compound; system; theory; remark; Si···F separation of the attacked centre and the guest molecule's F [angstrom]
porous organosilicate glass (SiCOH) with two methyl groups to three Si (modelled as Si27C18O45H54); reaction Si-CH3 + HF → Si-F + CH4 of one molecule with one Si-CH3 bond, at one 1.84 Å bond picked as typical, with the attacked Si bonded to 3 O and 1 C, and the leaving C to 3 H and 1 Si at angles of 110°, 111° and 112° to the bond, in the product; r2SCAN+rVV10; the glass is a bond-switching model; 1.59
organosilicate glass (SiCOH) with one methyl group to three Si (modelled as Si30C10O55H30); reaction Si-CH3 + HF → Si-F + CH4 of one molecule with one Si-CH3 bond, at one 1.84 Å bond picked as typical, with the attacked Si bonded to 3 O and 1 C, and the leaving C to 3 H and 1 Si at angles of 111°, 111° and 111° to the bond, in the product; r2SCAN+rVV10; the glass is a bond-switching model; 1.58